Computed values

| crystal | space group | system | method | remark | result |
|---|---|---|---|---|---|
| monoclinic Pd2TaHf3Si4 | Cm | - | r2SCAN | - | average nearest-neighbor distance around Hf (CN = 15) 3.037 angstrom; average nearest-neighbor distance around Ta (CN = 15) 3.027 angstrom |
| monoclinic CuAuRb2Se2 | C2/m | +1% uniaxial strain along [001] | PBEsol | without LO-TO splitting | maximum zone-center phonon frequency (no LO-TO splitting) 315 1/cm |